Compound & System & Functional & Remark & Result \\
\hline
an As dangling bond (backed by one As, one Ga and one In) near the interface of Al2O3 on As-terminated In0.5Ga0.5As(001) & 1.3 Å into the In0.5Ga0.5As from interface 1, the upper As-terminated (001) face of In0.5Ga0.5As against Al2O3, total charge 0, reaction: As-H + H′2 → As-H′ + HH′ & RPBE & one path at one site in one model; not checked against measurements & ΔEIS relative to a lone neutral passivated DB and H₂ gas 0.43 eV; energy of the activated complex (ref. charge-neutral passivated site alone and free H₂) 2.47 eV; final-state energy EFS measured from the neutral passivated site and gas-phase H₂ at infinite separation 0.90 eV \\
2×1-reconstructed clean Ge(001) & reaction SiH3Cl(g) → SiH2Cl* + H* (dissociative adsorption) at neighbouring atoms of two dimers in one row (bare Ge and bare Ge), in-plane supercell area 2.56 nm² & r2SCAN+rVV10 & this method missed its lab check on barriers & Ea (relative to the adsorbed state) 0.48 eV; apparent activation energy (TS relative to the separated reactants) 0.09 eV; reverse barrier 1.47 eV; overall barrier height, largest energy difference between any state and a later, higher one 0.48 eV \\
gas-phase dissociative electron attachment e⁻ + ZnMe(vinyl) → ZnMe⁻ + C2H3 & - & B2GP-PLYP-D3(BJ)//ωB97X-D3(BJ) & not checked against measurements & thermochemical threshold at 0 K 2.70 eV \\
tetragonal Hf₀.₇₅Zr₀.₂₅O₂ in P42/nmc with non-compensating O vacancies at 4.69% of the O sites & fully relaxed, single Hf₂₄Zr₈O₆₁ SQS & GGA-PBEsol & not checked against measurements & mean electronic dielectric constant 6.04 \\
I + W system (two neutral atoms in free space) & lowest electronic state found, head-on collision, vs. center-of-mass energy & scalar-relativistic Hartree-Fock & not checked against measurements & r_min(E = 300 eV) 1.015 angstrom; r_min(E = 1000 eV) 0.754 angstrom; r_min(E = 3000 eV) 0.554 angstrom \\
amorphous In-Ga-O with In:Ga = 3:1 & O atom (neighbours Ga at 1.86 Å (which has 3 O), In at 2.13 Å (5 O), In at 2.21 Å (5 O); 1.88 Å from the defect) at an O vacancy holding one H (charge -1; as H on metal; the missing O was bonded to 3 In and 1 Ga; nearest metals Ga at 1.3 Å, In at 1.7 Å, In at 2.6 Å, In at 2.6 Å and In at 3.7 Å) & r²SCAN & not checked against measurements; a learned potential made the glass; metals trap two of the electrons, and in HSE06 such forms are almost never as stable as charge +1; without the cell's charged background, about 0.2 eV higher per unit of positive charge; with the core hole its sign may differ & initial-state ΔBE(O 1s) vs. the O mean in the defect-free film -0.27 eV; initial-state O 1s core-level binding energy shift relative to the same atom in the defect-free structure -0.78 eV \\
aluminum arsenide & B interstitial (Bᵢ), q = +1 & HSE & from a small supercell, whose images affect the defect strongly & d(B–As) to the closest As atom 1.84 angstrom; k_stretch(B–As) for the nearest As 24.6 eV/Å²; d(B–Al) to the closest Al atom 2.03 angstrom; k_stretch(B–Al) for the nearest Al 13.7 eV/Å²; interatomic distance r between B and its 2nd–4th closest Al atoms 3.12 angstrom; radial force constant kr between B and each of the 2nd to 4th closest neighbouring Al atoms 0.6 eV/Å² \\
anatase titania & H interstitial (Hᵢ), Cs geometry, charge q = +1 & RPBE at r2SCAN's lattice & - & H–O bond length at the defect 0.980 angstrom; H···O distance from the defect H atom to the nearest acceptor it points toward 2.136 angstrom \\